{"compound": "Ba2Rh3PdSb4", "space_group": "P-4m2", "method": "DFT (r2SCAN)", "volume-normalized absorption cross section of a small nanosphere in water (400–700 nm) [μm²/μm³]": 28, "volume-normalized absorption cross section of a small nanosphere in water (700–1350 nm) [μm²/μm³]": 8.2}